Computed values

| compound | case | functional | remark | ²⁵Mg isotropic hyperfine coupling constant [MHz] | anisotropic ²⁵Mg hyperfine coupling constant b (A∥ = a + 2b) [MHz] |
|---|---|---|---|---|---|
| magnesium monoxide | F–F defect pair (F(O)–F(O)), charge +1, spin 1/2, about D2h symmetry, nucleus: Mg with 5 O at 2.04 to 2.10 Å and 1 F at 2.19 Å, 3.09 Å from the atom with the most spin, mean of 4 alike | HSE06 | this charge is never the stable one; the isotropic part lacks core polarization | -10.5 | -0.34 |